Simulation summary

Crystal	System	Method	Remark	Result
H-transfer step from adsorbed AlHCl2 to the Mo(110) surface, AlHCl2* → AlCl2* + H*	-	r2SCAN+rVV10//rev-vdW-DF2	the same calculation in rev-vdW-DF2 missed its lab check	activation barrier from the adsorbed reactant 0.13 eV; energy of the transition state relative to the gas-phase reactant -2.80 eV
NH3(ad) → NH2(ad) + H(ad) on EtCp/Ir(111) (EtCp precoverage 1.9 × 10¹⁴ cm⁻²)	1.61 nm² cell	rev-vdW-DF2	this method missed its lab check on clean surfaces' barriers	activation barrier from the adsorbed reactant 1.21 eV; reverse activation barrier from the separately adsorbed products 0.83 eV